{"compound": "Sr2Pb", "space_group": "Fm-3m", "method": "r2SCAN meta-GGA", "E_form [eV/atom]": -0.69}
{"compound": "Sr4Sb2Se", "space_group": "Pbam", "method": "r²SCAN+rVV10", "K_0 [GPa]": 34}
{"compound": "Zn3WN4", "space_group": "P-43m", "system": "temperature: 300", "method": "Boltzmann equation in r²SCAN", "directionally averaged lattice contribution to the thermal conductivity at room temperature (DFT, r2SCAN) [W m⁻¹ K⁻¹]": 42.0, "worst-direction phonon thermal conductivity k_ph at room temperature (Boltzmann transport, r2SCAN) [W m⁻¹ K⁻¹]": 42.04, "lattice thermal conductivity anisotropy ratio κ_max/κ_min at room temperature (BTE, r2SCAN)": 1.00, "average frequency-normalised phonon linewidth at room temperature (Boltzmann transport, r2SCAN) [%]": 0.53, "off-diagonal fraction κ_OD/κ_L at room temperature (BTE, r2SCAN) [%]": 0.60}
{"compound": "WSi2N4", "space_group": "P-6m2", "method": "r2SCAN meta-GGA", "E_form [eV/atom]": -1.10}
{"compound": "Ba3GaN3HF", "space_group": "P-1", "method": "r2SCAN meta-GGA", "density [g cm⁻³]": 5.48, "energy above the convex hull of competing phases [meV per atom]": 14, "E_coh per atom [eV/atom]": 4.22}
{"compound": "CsK2Ag3P2", "space_group": "R-3m", "method": "r²SCAN+rVV10", "E_form [eV/atom]": -0.42}
{"compound": "Mn3Sb", "space_group": "Cmcm", "method": "r2SCAN meta-GGA", "density [g cm⁻³]": 6.59, "energy above the convex hull of competing phases [meV per atom]": -6, "E_coh per atom [eV/atom]": 3.19, "DOS at E_F [per eV per atom]": 0.58}
{"compound": "HoNbO3", "space_group": "Pca21", "method": "r²SCAN+U", "remark": "4f moments left out", "magnetization M [Bohr magnetons per atom]": 0.00}